HISS run on interstitial H near the interface of nitrided SiO2 on 4H-SiC(11-20), 5.3 Å into the 4H-SiC from interface 2, bonded to 1 C + 1 Si at charge +1, bonded to 4 Si at charge -1 (remark: one site in one model; a metastable level in HSE06; its depth differs with its charge; the same calculation in HSE06 missed its lab check) finished: thermodynamic transition level ε(0/-1) relative to the 4H-SiC valence band maximum = 1.51 eV